DFT results

compound; symmetry; method; remark; energy of mixing ΔE_mix (reference states: CrS2 and CrSe2, both in space group P63/mmc) [meV atom⁻¹]
Cr4SeS7; Cm; HSEsol; doubtful: it includes the strain energy of another functional's geometry; 1.912